FeCo3Ni2 (P2/m) by PBEsol+SOC -> average DOS within approximately ±0.2 eV of the Fermi level 1.071 states/eV per atom, maximum site-projected spin moment 2.442 μB, maximum absolute local orbital moment 0.074 μB
Hf<sub>2</sub>CGe (No. 160) by r2SCAN+rVV10 -> average DOS within approximately ±0.2 eV of the Fermi level 0.394 states/eV per atom, mean carrier speed at the Fermi energy 6.127 10⁵ m/s
GeSn<sub>5</sub>C<sub>2</sub> (No. 156) by r2SCAN meta-GGA -> average DOS within approximately ±0.2 eV of the Fermi level 0.344 states/eV per atom
Ag<sub>2</sub>GeSTe<sub>2</sub> (No. 156) by r2SCAN+SOC -> average DOS within approximately ±0.2 eV of the Fermi level 0.590 states/eV per atom
YPd (No. 63), +1.2% uniaxial strain along [010] by TPSS -> average DOS within approximately ±0.2 eV of the Fermi level 0.698 states/eV per atom, mean carrier speed at the Fermi energy 4.672 10⁵ m/s
CoPt<sub>2</sub>Ni (No. 10), +2.4% biaxial strain in the (001) plane by r2SCAN+SOC -> average DOS within approximately ±0.2 eV of the Fermi level 0.574 states/eV per atom, maximum site-projected spin moment 2.121 μB, maximum absolute local orbital moment 0.071 μB
PbSi<sub>3</sub> (No. 12) by r2SCAN-L -> average DOS within approximately ±0.2 eV of the Fermi level 0.052 states/eV per atom
Pd<sub>2</sub>AgZn (No. 225), at 16 GPa by HSE06 hybrid DFT -> average DOS within approximately ±0.2 eV of the Fermi level 0.119 states/eV per atom